| compound | space group | case | theory | remark | result | experimental value |
|---|---|---|---|---|---|---|
| CaP | P$\bar{6}$2m | - | r2SCAN+rVV10 | - | net moment 0.00 μB/atom | - |
| Co$_4$BP$_3$ | Pm | - | r²SCAN | - | shear modulus 146 GPa; Young's modulus 361 GPa | - |
| monoclinic CsHSO4·H2O | P21, No. 4 | - | r2SCAN+rVV10 | - | volume 12.8 Å³/atom | - |
| Ta$_5$Si$_3$N | P6$_3$/mcm | - | r²SCAN | - | density 12.93 g/cm³; energy above competing phases 57 meV/atom; cohesive energy 7.26 eV/atom; states at Fermi level 0.33 per eV per atom | - |
| orthorhombic TiNiSi | Pnma | - | GGA-PBEsol | - | energy of formation -0.91 eV/atom | - |
| Mn$_4$Ir$_7$Ge$_6$ | Im$\bar{3}$m | - | r²SCAN | - | volume 15.3 Å³/atom | - |
| NiTi2N3 | P-3m1 | - | r2SCAN+rVV10 | - | volume 9.3 Å³/atom | - |
| Rb$_2$Pb$_2$O$_3$ | R32 | - | DD-r2SCANH with spin-orbit coupling | - | excess of the least direct gap over the band gap by DD-r2SCANH 0.02 eV | - |
| rhombohedral LaFeO$_3$ | R$\bar{3}$c | element: Fe | r²SCAN | - | range of the isomer shifts of ⁵⁷Fe's sites 0.00 mm/s; quadrupole splitting of ⁵⁷Fe 0.19 mm/s | - |
| CoMo4O6(OH)2 | C2 | - | r2SCAN+U | - | density 5.57 g/cm³ | - |
| BaSr$_2$WO$_6$ | R3 | - | r²SCAN | - | density 6.38 g/cm³; energy above competing phases 19 meV/atom; cohesive energy 6.04 eV/atom | - |
| MnPoBr$_6$ | R3 | - | r2SCAN+U+rVV10 | the magnetic order is undecided | largest atomic moment 4.56 μB; magnetisation 0.00 T; lead of parallel spins over the best other order 0.0 meV per magnetic atom | - |
| Zr$_6$O | P$\bar{3}$1m | - | r²SCAN | - | energy of formation -0.86 eV/atom | - |
| CuNiO2 | I41/amd | - | r2SCAN+U | - | net moment 0.00 μB/atom | - |
| CsKSr$_2$Cl$_6$ | Immm | - | r2SCAN+rVV10 | - | volume 33.4 Å³/atom | - |
| Fe3Co3Si2 | Pn-3m | - | r2SCAN+rVV10 | - | energy of formation -0.40 eV/atom | - |
| NaGeCl$_3$ | R$\bar{3}$ | gap: G0W0, wavelength: 589, thickness: 500 | r2SCAN+rVV10 with independent particles and G0W0's gap, where absorption reaches 1 per μm | - | photon energy at which absorption reaches 1 per μm 6.02 eV | - |
| Hg$_2$SiO$_4$ | I4$_1$/a | - | HSE | - | calculated band gap 4.16 eV | - |
| MgSn$_2$F$_6$ | Pa$\bar{3}$ | - | r²SCAN | - | volume 18.0 Å³/atom | - |
| Ac2NiTcO6 | P4/mmm | double counting: following, kelvin: 600 | PBEsol+DMFT at 600 K, paramagnetic | - | gap of the paramagnet by DMFT 0.8 eV; paramagnet's largest lasting local moment along one axis by DMFT 2.5 μB; largest instantaneous local moment along one axis by DMFT 2.79 μB | - |
| ScPaF8 | P4/mcc | - | r²SCAN | - | volume 12.1 Å³/atom | - |
| PbMgTi$_2$O$_6$ | R$\bar{3}$ | treated as non-magnetic | r²SCAN | - | shear modulus 29 GPa; Young's modulus 71 GPa | - |
| LiInMo3O8 | P3m1 | - | r2SCAN+U | - | net moment 0.00 μB/atom | - |
| RbCl | Pm$\bar{3}$m | - | r2SCAN+U+rVV10 | - | energy of formation -2.23 eV/atom | RbCl (Fm-3m): formation enthalpy = -435.4 kJ/mol (298 K) |
| CoFeSe$_4$ | P2/m | treated as non-magnetic | r²SCAN | - | volume 16.7 Å³/atom | - |
| FeSc$_3$O$_6$ | Amm2 | - | r²SCAN | - | volume 10.9 Å³/atom | - |
| Ba$_2$LuNbO$_6$ | I4/m | - | HSE | - | calculated least direct gap 4.64 eV; density 7.22 g/cm³ | - |
| EuIn$_2$ | P$\bar{3}$m1 | - | GGA-PBE | - | energy of formation -0.47 eV/atom | - |
| RbIrF$_6$ | R$\bar{3}$m | - | r²SCAN | - | volume 16.4 Å³/atom | - |
| Mn$_3$Co$_7$Ni$_2$Ge$_4$ | R$\bar{3}$m | - | r²SCAN | - | calculated band gap 0.00 eV | - |
| NiIn$_2$S$_4$ | P$\bar{3}$m1 | - | r²SCAN | - | calculated least direct gap 0.93 eV | - |
| Na$_3$Cd$_2$Bi$_3$ | Cmcm | - | r2SCAN+rVV10 | - | volume 29.9 Å³/atom | - |